DFT results

Calculations on an O vacancy near the SiO2/polar-Al0.25Ga0.75N interfaces (1.4 Å inside the a-SiO2 layer, measured from interface 2 with the N-face (000-1) of Al0.25Ga0.75N, site bonded to 2 Si atoms) with HSE06 (remark: one site in one model; shallow levels aren't counted) yield a stable charge with the Fermi level at the VBM of Al0.25Ga0.75N of 2 e and a stable charge with the Fermi level at the CBM of Al0.25Ga0.75N of 0.00 e.